DFT results

ThFe<sub>2</sub>Si<sub>2</sub> (#139) was studied in DFT (r2SCAN), where its thorium 6d density of states at the Fermi energy per eV per thorium atom equals 0.41, its thorium 5f density of states at the Fermi energy per eV per thorium atom equals 0.19, its iron 3d density of states at the Fermi energy per eV per iron atom equals 0.69 and its silicon 3p density of states at the Fermi energy per eV per silicon atom equals 0.093.
Within r2SCAN + spin-orbit coupling, WO<sub>2</sub>(SeO<sub>3</sub>) (#9) is found to have a valence-band spin splitting of 8 meV, a conduction band spin-splitting energy of 8 meV and a CB spin-splitting coefficient α of 0.10 eV Å.